DFT results

Q: What does r2SCAN+rVV10 give for TlCuHgSe<sub>2</sub> (P2/c)?
A: The avg. Bader vol. (Tl) is 30.3 Å3, the avg. Bader vol. (Cu) is 17.4 Å3, the avg. Bader vol. (Hg) is 24.2 Å3 and the avg. Bader vol. (Se) is 29.7 Å3.

Q: What does r2SCAN+rVV10 give for C<sub>6</sub>H<sub>16</sub>Cl<sub>6</sub>HfN<sub>2</sub>S<sub>2</sub> (P2<sub>1</sub>/c)?
A: The avg. Bader vol. (N) is 11.0 Å3, the avg. Bader vol. (H) is 5.7 Å3, the avg. Bader vol. (Hf) is 11.4 Å3, the avg. Bader vol. (C) is 9.3 Å3, the avg. Bader vol. (S) is 27.2 Å3 and the avg. Bader vol. (Cl) is 32.1 Å3.

Q: What does r2SCAN give for Sc<sub>2</sub>WRuC<sub>3</sub> (Cm)?
A: The avg. Bader vol. (Sc) is 10.1 Å3, the avg. Bader vol. (W) is 16.5 Å3, the avg. Bader vol. (Ru) is 16.9 Å3 and the avg. Bader vol. (C) is 12.2 Å3.

Task: estimate the r2SCAN result for Pb3Ga3Ge2SbO14 (P321).
Answer: avg. Bader vol. (Pb) 21.7 Å3, avg. Bader vol. (Ga) 8.2 Å3, avg. Bader vol. (Ge) 8.1 Å3, avg. Bader vol. (Sb) 8.8 Å3 and avg. Bader vol. (O) 14.5 Å3